Task: estimate the r2SCAN result for orthorhombic ordered Hf$_{0.5}$Ti$_{0.5}$Ge$_2$(010) in Amm2, no. 38 (7.4 Å thick) (remark: doubtful: it includes the strain energy of another functional's geometry).
Answer: surface energy γ 1.6 J m⁻²

Q: What does r2SCAN+D3(BJ)-ATM give for a neutral Zn-on-Cd antisite in CdZn2S3 in Imm2 (30-atom cell)?
A: The calculated max. energy gap near E$_F$ is 2.215 eV and the calculated energy gap between occupied and unoccupied states is 2.215 eV.